Simulation summary

Calculations on the ScHfP2(110) surface in No. 141 (3.7 Å slab) with DFT (LDA) yield a work function φ of 3.8 eV.

With GW (G0W0 from r²SCAN), we obtain for Sb substituting for As in Ga2AlPAs2 in No. 8 (substituted fraction x = 1/10) a theoretical max. energy gap near EF of 1.802 eV and a theoretical highest occupied to lowest unoccupied eigenvalue gap of 1.802 eV.

With SOGGA, we obtain for the (100) surface of RbMoPO5Cl in P4/nmm (9.7 Å film) a total magnetic moment per atom of 0.1 μB/atom.

With SOGGA, we obtain for the Cr2O3(010) surface in No. 71 (7.7 Å slab) (remark: not the ground state) a total magnetic moment per atom of 1.2 μB/atom.

With SCAN+rVV10, we obtain for K2TlPO4 in No. 44 (remark: doubtful) a hole eff. mass (directional harmonic avg.) of 1.407 mₑ.

With PET-MAD-S 1.6 (machine-learned potential), we obtain for a neutral Ag monovacancy in SrPd4Ag in No. 216 (24 atoms per supercell, pure elements as reference) a formation energy E_f of 1.1 eV.

With HSE12s, we obtain for CsKH2Br4 in No. 97 a theoretical Eg of 5.6 eV.

Calculations on FeCo5Pd2 in No. 156 with EAM (force field) yield a lowest zone-center optical phonon frequency (negative if imaginary) of 42.57 cm^-1.